- isolated Al adatom on Pd(100): GGA-PBEsol d_min(adatom–Pd) at the lowest-energy adsorption site 2.37 Å, adatom height at the lowest-energy site, relative to the outermost atom of the clean surface 1.26 Å, atoms-in-molecules (AIM) charge at the lowest-energy site 1.54 e, abs(μ_spin) on the adatom (Hirshfeld, lowest site) 0.00 μB